Calculated properties

Formula; Symmetry; System; Functional; Result
InRhPdZn; F4̄3m, #216; on the lattice of CdRhPdZn; GGA-PBEsol; "mean density of states in a window of roughly ±0.2 eV centred on EF 0.485 states/eV per atom; mean magnitude of the group velocity on the Fermi surface 5.378 10⁵ m/s"
layered LiMoO₂; R3̄m, #166; at 2 GPa; HSE12s; "mean density of states in a window of roughly ±0.2 eV centred on EF 0.187 states/eV per atom; mean magnitude of the group velocity on the Fermi surface 8.205 10⁵ m/s"
MgZn₂SSe₂; Cm, #8; -; MGGAC; electron band mass 0.22 mₑ
Mg2Al2Te4Se; P-3m1; +0.5% uniaxial strain along [1-100]; rVV10; "energy difference ΔE with respect to the unstrained lattice 0.126 meV/atom; uniaxial stress (+ tensile, − compressive) 0.274 GPa"
Ca₂TlIO₆; R3, #146; -; HSE; calculated lowest direct bandgap 3.739 eV
Ruddlesden-Popper Ba₂SnO₄; I4/mmm, #139; +4.5% shear strain between [001] and [100]; GGA-PBEsol; "energy difference ΔE with respect to the unstrained lattice 4.374 meV/atom; shear stress σs 1.923 GPa"
Sr2MgN6C6O6; R-3; -; r²SCAN; highest Γ-point phonon frequency of the simulation cell 1577 cm^-1
Zr2Ti2GeSi; P4mm; +2% biaxial strain in the (001) plane, other dimensions held; GGA-PBEsol; lowest optical phonon frequency at Γ (imaginary shown as negative) 124.3 cm^-1